{"compound": "monoclinic MgCdIn4O8", "space_group": "C2/m", "system": "substitutional lead impurity at the indium site (6-fold site), substitution level 1/8", "method": "r²SCAN", "substitutional energy [eV]": 2.67}
{"compound": "NbIr3", "space_group": "Pm-3m", "system": "Ta substituting for Ir, 1 in 24", "method": "GGA-PBEsol", "substitutional energy [eV]": 0.65}
{"compound": "La2Rh4AgSn3", "space_group": "C222", "system": "Pb substituting for Sn (8-fold site), 1 in 9", "method": "rev-vdW-DF2", "remark": "doubtful: it includes the strain energy of another functional's geometry", "substitutional energy [eV]": 0.66}
{"compound": "chalcopyrite ZnSiSb2", "system": "substitutional phosphorus impurity at the antimony site, substitution level 1/32", "method": "PET-MAD-S 1.6 (machine-learned potential)", "substitutional energy [eV]": -0.29}
{"compound": "monoclinic Ge6Si5C3", "space_group": "Cm", "system": "substitutional boron impurity at the carbon site (next to 4 Ge), substitution level 1/6", "method": "PET-OMat-S (machine-learned potential)", "substitutional energy [eV]": -1.00}
{"compound": "ilmenite magnesium metatitanate", "system": "substitutional arsenic impurity at the titanium site, substitution level 1/8", "method": "MACE-MPA-0 (machine-learned potential)", "substitutional energy [eV]": 6.04}
{"compound": "cubic PtCu3", "space_group": "Pm-3m", "system": "substitutional bismuth impurity at the copper site, substitution level 1/24", "method": "GGA-PBEsol", "substitutional energy [eV]": 0.67}
{"compound": "tetragonal NbMo3", "space_group": "P4/mmm", "system": "substitutional hafnium impurity at the niobium site, substitution level 1/8", "method": "PET-OMAD-S (machine-learned potential)", "substitutional energy [eV]": 0.15}
{"compound": "tetragonal Mg2Pd5P2", "space_group": "P4/mmm", "system": "substitutional lithium impurity at the palladium site (14-fold site), substitution level 1/20", "method": "r²SCAN", "substitutional energy [eV]": 0.32}
{"compound": "oP10-iron tetraboride", "system": "substitutional nickel impurity at the iron site, substitution level 1/8", "method": "optB88-vdW", "remark": "doubtful: it includes the strain energy of another functional's geometry", "substitutional energy [eV]": 1.45}
{"compound": "hexagonal Ti3Se4", "space_group": "P63/m", "system": "substitutional iridium impurity at the titanium site, substitution level 1/12", "method": "PET-OMat-S (machine-learned potential)", "substitutional energy [eV]": 2.99}
{"compound": "tetragonal Nb3Au2", "space_group": "I4/mmm", "system": "substitutional platinum impurity at the niobium site (next to 2 Au and 12 Nb), substitution level 1/15", "method": "rev-vdW-DF2", "remark": "doubtful: it includes the strain energy of another functional's geometry", "substitutional energy [eV]": -0.03}
{"compound": "monoclinic Cu3Si (tricopper silicide)", "space_group": "C2/m", "system": "substitutional zinc impurity at the silicon site, substitution level 1/8", "method": "r²SCAN", "substitutional energy [eV]": -0.36}
{"compound": "tetragonal ordered Sn0.1Ge0.3Si0.6", "space_group": "I-4m2", "system": "substitutional boron impurity at the silicon site (next to 2 Ge and 2 Si), substitution level 1/30", "method": "SCAN+rVV10", "remark": "doubtful: it includes the strain energy of another functional's geometry", "substitutional energy [eV]": 0.84}
{"compound": "1T-vanadium diselenide", "system": "substitutional niobium impurity at the vanadium site, substitution level 1/9", "method": "SevenNet-0 (machine-learned potential)", "remark": "doubtful: it includes the strain energy of another functional's geometry", "substitutional energy [eV]": -0.35}
{"compound": "rhombohedral perovskite lanthanum aluminum oxide", "system": "substitutional niobium impurity at the lanthanum site, substitution level 1/8", "method": "HSE", "remark": "doubtful: it includes the strain energy of another functional's geometry", "substitutional energy [eV]": 6.15}
{"compound": "tetragonal In4AlP4As", "space_group": "I-4m2", "system": "substitutional zinc impurity at the aluminum site, substitution level 1/5", "method": "HSE", "substitutional energy [eV]": 1.66}
{"compound": "rhombohedral SnSb2Te4", "space_group": "R-3m", "system": "substitutional cobalt impurity at the tin site, substitution level 1/4", "method": "r2SCAN+rVV10", "substitutional energy [eV]": 1.27}
{"compound": "Fe3O4", "space_group": "I41/amd", "system": "Ru substituting for Fe (6-fold site), 1 in 12", "method": "GGA-PBEsol", "substitutional energy [eV]": 3.71}
{"compound": "double perovskite Ca2AlTaO6", "system": "substitutional nitrogen impurity at the oxygen site (site 1 of 3), substitution level 1/24", "method": "r2SCAN+D3(BJ)", "substitutional energy [eV]": 5.51}
{"compound": "triclinic In2Ga5P2As5", "space_group": "P1", "system": "substitutional cadmium impurity at the indium site (next to 4 As), substitution level 1/4", "method": "PET-MAD-S 1.6+D3(BJ) (machine-learned potential)", "substitutional energy [eV]": 0.69}
{"compound": "ilmenite nickel titanium oxide", "space_group": "R-3", "system": "substitutional arsenic impurity at the nickel site, substitution level 1/8", "method": "BEEF-vdW", "remark": "not the ground state; doubtful: it includes the strain energy of another functional's geometry", "substitutional energy [eV]": 0.86}
{"compound": "monoclinic LiNbO3 (LN)", "space_group": "Pm", "system": "substitutional nitrogen impurity at the oxygen site (2-fold site), substitution level 1/18", "method": "GGA-PBEsol", "substitutional energy [eV]": 5.31}
{"compound": "B2 IrAl", "space_group": "Pm-3m", "system": "W substituting for Ir, 1 in 16", "method": "r2SCAN+rVV10", "remark": "doubtful: a missing or small moment may come from starting with too little spin, or none", "substitutional energy [eV]": 2.60}